Simulation summary

| Formula | Space group | Functional | Computed bandgap [eV] |
|---|---|---|---|
| RhCo$_{2}$NiAg$_{2}$ | #1 | HSE06 | 0.00 |
| Rh$_{5}$Al | #65 | HSE06 | 0.00 |